Compound & System & Method & Remark & Result \\
\hline
WSi2 grown by thermal ALD on Si-terminated tetragonal WSi2(112) with sequential doses of W((CH3)3CN)2(N(CH3)2)2 and then Si3H8 & doses: 10 Pa for 2 s then 100 Pa for 10 s, with 5 s purges & a mean-field microkinetic model on RPBE//rev-vdW-DF2 (worse than guessing on published processes) & this model missed its lab check; growth from the precursor alone may be false; the model has no sink for the precursor's carbon, so any that stays limits growth; saturation is unsure, as dense layers rebuild the surface; no growth of WSi2; that may be false, as this functional puts deposition too far uphill & net growth per cycle (GPC) of Si at 400 °C 0.00 atoms/nm²; net growth per cycle (GPC) of W at 400 °C 0.00 atoms/nm² \\
AlH(CH3) adsorbed on the CO-precovered (8.5 nm⁻²), Al/Ni-terminated NiAl(110) surface & in-plane cell area 0.94 nm² & rev-vdW-DF2 & this method missed its lab check on clean surfaces; the layer rearranges into a higher form than its reference, and a lower one may exist & formation energy referenced to solid aluminum and CH4 gas 0.12 eV \\
the reaction SiCl2OCH(CH2N(CH3)2)(CH3)* → dmap* + SiCl2* on Si-terminated NiSi2(111) & dmap: 1-dimethylamino-2-propoxide & optB88-vdW//rev-vdW-DF2 & the same calculation in rev-vdW-DF2 missed its lab check & barrier height from the adsorbed reactant to the transition state 0.67 eV \\
bare (100)-oriented silicon surface with asymmetric dimers in a primitive (2×2) pattern & Si atom (in C3H9Si; bonded to 3 C, and to Si of the surface) of reacted SiMe3F (split into C3H9Si (on Si) and F (on Si)), θ = 0.85 nm⁻² & r2SCAN+rVV10 & other products may be lower & shortest Si-C bond distance 1.87 Å; distance from Si to its farthest bonded C neighbor 1.88 Å; distance from Si to the surface Si atom it is bonded to 2.35 Å; height z (z = 0 at the top heavy atom of the adsorbate-free surface) 1.9 Å \\
thermal AB-cycle ALD of MoSi2 (A = MoF6, B = Si2H6) on Si-terminated tetragonal MoSi2(112) & doses: 10 Pa for 2 s then 100 Pa for 10 s, with 5 s purges & a mean-field microkinetic model on RPBE//rev-vdW-DF2 (worse than guessing on published processes) & this model missed its lab check; some by-products' volatility is assumed; saturation is unsure, as dense layers rebuild the surface; no growth of MoSi2; that may be false, as this functional puts deposition too far uphill & net growth per cycle (GPC) of Mo at 400 °C -0.080 atoms/nm²; net growth per cycle (GPC) of Si at 400 °C -0.16 atoms/nm² \\
AlSb & B_Sb center, charge state -2, free-carrier scattering neglected, defect concentration 1 × 10²⁰ cm⁻³ & HSE06 (partly with r2SCAN force constants) + T-matrix and Boltzmann transport & the same calculation in r2SCAN missed its lab check on dopants that give free carriers; the defect's scattering is probably a little low & lattice thermal conductivity at 300 K with a boundary scattering length of 20 nm 4.23 W m-1 K-1; lattice thermal conductivity at 300 K with a boundary scattering length of 100 nm 8.60 W m-1 K-1; lattice thermal conductivity at 300 K with a boundary scattering length of 1000 nm 16.9 W m-1 K-1 \\
α-Ga2O3 & Pt_Ga center & HSE & spin-orbit coupling matters here, and is left out; less sure for a partly filled d or f shell; a lower state may be missing; the host's gap may be too narrow & E(+2/+1) - E_VBM 0.44 eV; E_CBM - E(+2/+1) 4.19 eV; E(+1/0) - E_VBM 3.85 eV; donor ionization energy (+1/0) 0.79 eV; acceptor ionization energy (0/-1) 4.52 eV; E_CBM - E(0/-1) 0.12 eV \\
Pca2₁ HfO2 with 50% Zr on the cation sites & σ = 0, one Hf16Zr16O64 SQS supercell, coherent polarization reversal with polar/spacer layer exchange & r2SCAN+rVV10 & this method missed its lab check; another path to the same state is lower; real films switch at far lower fields & homogeneous-switching coercive field from the path's steepest slope, forward 17.5 MV/cm; intrinsic Ec from the steepest slope of the path (backward) 17.3 MV/cm \\